{"formula": "ZnBa3N2O(110) slab", "sg": "P4/mmm, no. 123", "case": "8.6 Å film", "xc": "HISS", "E_vac − E_CBM [eV]": 1.30}
{"formula": "SnZrS4", "case": "neutral antisite sulfur on the tin sublattice (S_Sn) in a sheet, 36-atom cell", "xc": "DFT-PBEsol", "remark": "doubtful", "E_vac − E_CBM [eV]": 5.36}